Simulation summary

hydroxylated α-cristobalite SiO₂(101) (single silanols, 4.9 OH/nm²), N atom (in C10H24N3W; bonded to 2 C and W) of the adsorbed product of the step O-H* + W(NtBu)2(NMe2)2 → O-W(NtBu)2(NMe2)* + HNMe2, θ = 0.61 nm⁻² by PBEsol ΔSCF on r²SCAN+rVV10 geometries (remark: its lab check passed, but had no case like this; the product may have lower forms) => core-level N 1s binding energy (from the vacuum level of the adsorbate-free surface, calibrated to one measured line) 404.24 eV
Si₀.₅Ge₀.₅(100)(2×1) with two H per dimer (one on each atom), etch step (*Ge)2Si(OH)2 + H2O(g) → (*Ge)Si(OH)3 + *GeH (H2O breaking the Si-Ge back bond; once the site has reacted with 1 H2O), at the Si atom initially bonded to two O (1.64, 1.65 Å) and two Ge (2.38, 2.39 Å), 2.38 Å bond cleaved, 1.22 nm² surface cell by r²SCAN+rVV10 (remark: its k-points omit Γ, so the gap may be too wide; one random arrangement of the alloy) => highest occupied level of the slab (before the step, relative to vacuum) -4.93 eV, lowest unoccupied level of the slab (before the step, relative to vacuum) -3.27 eV
Co1 Si2 [No. 225], glide on (111) with slip vector 1/2[11̄0], short-spacing cut, adjacent atomic layers separated by 0.77 Å by LDA on r²SCAN geometries (remark: not checked against measurements) => unstable stacking fault energy (also relaxed sideways) 2534 mJ/m²
a-InGaZnO₄ (cooling rate 3 K/ps), In atom (neighbours O at 2.08, 2.14, 2.21 and 2.29 Å; nearest metal Zn at 2.81 Å; 1.78 Å from the defect) with the most spin in its sphere at an O vacancy (charge +1; the missing O was bonded to 1 In, 1 Ga and 1 Zn; nearest metals In at 1.8 Å, Ga at 2.2 Å, Zn at 2.2 Å, Zn at 2.8 Å and Ga at 3.0 Å) by r²SCAN (remark: not checked against measurements; a learned potential made the glass; it may ionize in a larger cell; this method's Ga and In couplings were 30 to 70% too small in two measured radicals; the isotropic part lacks core polarization; this form is never the stable one in HSE06) => isotropic ¹¹⁵In hyperfine coupling 2983 MHz, principal ¹¹⁵In hyperfine value (smallest in size) 2936 MHz, principal ¹¹⁵In hyperfine value (middle in size) 2940 MHz, principal ¹¹⁵In hyperfine value (largest in size) 3072 MHz